With HISS, we obtain for model 2 of an O vacancy with added 2 H near the a-SiO2/a-InGaZnO4 interface (within non-crystalline SiO2, 5.7 Å from interface no. 2) (remark: one site in one model; the passivant doesn't stay bonded at the defect; includes a wider rearrangement of the stack; an unsure charge correction; not checked against measurements) a defect passivation energy, H2 molecule reference, mid-gap Fermi level of amorphous InGaZnO4 (negative = energy released) of -3.24 eV. Calculations on the polar Pca2₁ phase of HfO2 with 3.12 cat.% La and 3.12 cat.% Ta (0 GPa, Hf30LaTaO64 quasirandom supercell, single configuration, single domain, 1-axis on the long axis, 3-axis on the polarization vector as defined from cubic fluorite) with PBEsol (remark: not checked against measurements) yield a d33 of -2.3 pm/V, a d31 of -3.3 pm/V, a d32 of -1.6 pm/V, a d15 of -2.7 pm/V, a d24 of 8.0 pm/V and a d33,f piezo coefficient of a clamped thin film (c-axis direction) of -3.84 pm/V. Calculations on the etch step (*CH2)(*O)2SiF + H2O(g) → (*O)2SiF(OH) + *CH3 (H2O breaking the Si-C back bond; CH2 in place of one of the site's O neighbours) on α-cristobalite SiO2(101) with 4.9 single silanols per nm² (1.63 nm² cell) with RPBE//r²SCAN+rVV10 (remark: not checked against measurements) yield an initial-state adsorption energy E_ads (negative values indicate binding) of -0.29 eV and a ΔE from the separated reactants to the product of 0.75 eV. With r²SCAN+rVV10, we obtain for brookite-type TiO2 with 2 B on the Ti sublattice and 1 vacancy on the O sublattice per 8 formula units (most favorable arrangement found, P1 symmetry, no external stress) (remark: not checked against measurements; the brookite cell is partly reconstructed; the brookite cell's phonons weren't tested) an avg. bond distance for Ti of 1.926 angstrom, an effective coordination number of Ti of 5.4, an avg. bond distance for B of 1.475 angstrom and an effective coordination number of B of 3.9. Calculations on the reaction CH3NHCH* → CH3NHC* + H* on Ru(10-11) with harmonic transition-state theory on optB88-vdW//rev-vdW-DF2 (remark: the same calculation in rev-vdW-DF2 missed its lab check on barriers) yield a log10 k_fwd (s⁻¹) at 200 °C of 10.0, a log10 k_fwd (s⁻¹) at 300 °C of 10.7, a log10 k_fwd (s⁻¹) at 400 °C of 11.1 and a log10 of the reverse reaction rate per site in s⁻¹ at unit coverages and 300 °C of 4.4. With HSE06 on r²SCAN geometries, we obtain for an O atom (bonded to 2 In and 1 Ga; 3.50 Å from the defect) at an O vacancy (charge 0; the missing O was bonded to 3 In and 1 Zn; nearest metals In at 1.5 Å, In at 2.0 Å, Zn at 2.8 Å, In at 2.8 Å and In at 3.3 Å) in low-density amorphous InGaZnO4 (5.24 g/cm³) (remark: such values missed their lab check; a learned potential made the glass) a C_Q(¹⁷O) of 5.60 MHz. With HSE06, we obtain for the point defect Al_Ti in anatase titanium dioxide in I4_1/amd (charge +1, spin 1, about Cs symmetry, nucleus: O with 1 Al at 1.98 Å and 2 Ti at 2.10 to 2.28 Å, with the most spin, mean of 2 alike) (remark: a lower, rearranged state exists) a ¹⁷O A-tensor eigenvalue of smallest magnitude of 39.5 MHz, a ¹⁷O HFC principal value Aii (second largest in magnitude) of 40.3 MHz, a ¹⁷O A-tensor eigenvalue of largest magnitude of -154 MHz and a core spin-polarisation contribution to A_iso(¹⁷O) of 55.5 MHz. Calculations on Al_Si-Al_Si in silicon (charge -1, spin 1/2, about D3d symmetry, nucleus: Si with 4 Si at 2.34 to 2.36 Å, 3.89 Å from the atom with the most spin, mean of 12 alike) with DD-PBE0 on HSE06 geometries (remark: the isotropic part lacks core polarization) yield a ²⁹Si isotropic hf coupling (Axx + Ayy + Azz)/3 of 1.07 MHz and a ²⁹Si anisotropic HFCC A_aniso (A∥ = A_iso + 2A_aniso) of 0.14 MHz.